Compound, Case, Functional, Remark, Result
"substrate-free ZrO2 film 8 cation layers thick, cut parallel to the (100) plane of the tetragonal P42/nmc crystal", "planes indexed using lattice constants 3.6, 3.6, 5.2 Å, surface oxygen replaced by NH, 1 on each face of the 37 Å² cell", PBEsol on r2SCAN+rVV10 geometries, not checked against measurements; it may have no barrier to the lower form; only metastable, "specific surface energy (mean of both faces, relative to the crystal and free NH3 and H2O at 0 K) 1.85 J/m²; energy with respect to the bulk monoclinic (P21/c) phase and isolated NH3 and H2O molecules at 0 K 618.8 meV per cation"
free-standing (011) slab of monoclinic (P21/c) Hf0.5Zr0.5O2 with 8 cation layers, "ordering: alternating Hf/Zr planes, surface substitution: O → NH, 1 per face per cell, cell area: 38 Å²", one-shot HSE06 on r2SCAN+rVV10 orbitals and geometries, not checked against measurements, "specific surface energy (mean of both faces, relative to the crystal and free NH3 and H2O at 0 K) 1.96 J/m²; energy with respect to the bulk monoclinic (P21/c) phase and isolated NH3 and H2O molecules at 0 K 575.4 meV per cation; formation energy per NH replacing one O of the pristine slab, using NH3 and producing H2O (negative if favorable) 0.974 eV"
free-standing (110) slab of monoclinic (P21/c) HfO2 with 4 cation layers, nothing adsorbed on either face, r2SCAN+rVV10, not checked against measurements, specific surface energy (mean of both faces) 1.82 J/m²; E − E(bulk monoclinic P21/c) 1077.0 meV per cation; absolute value of the vacuum-level discontinuity across the film 0.00 eV
substrate-free film of 10 cation layers cut parallel to (0001) from a wurtzite-type AlN crystal (P63mc), "2×2 cell, with 1 × (N³⁻ added on the positive face and N³⁻ taken off on the negative face) per 33 Å² cell", r2SCAN+rVV10, "not checked against measurements; unsure, as the film's gap is nearly or fully closed in r2SCAN+rVV10", "specific surface energy (mean of both faces) 3.60 J/m²; total energy with respect to the bulk wurtzite structure (space group P63mc) 374.6 meV per cation; formation energy per surface charge pair, referenced to the bare film (negative values are favorable) -2.277 eV; vacuum level difference between the polar faces (positive minus negative) -0.28 eV"